Within DFT (r2SCAN), Si5C4Ge (Imm2) (-2.25% biaxial strain in the (001) plane, other dimensions held) is found to have an average distance from each atom to its closest neighbor of 1.916 Å, a d_min(Ge–first shell) of 2.257 Å and a distance from Ge to its farthest first-shell neighbor of 2.258 Å.
Al4HfZrC5 (R3m, rhombohedral) was studied in AM05, where its electronic DOS in a window of about ±0.4 eV centered on the Fermi energy equals 0.158 states/eV per atom.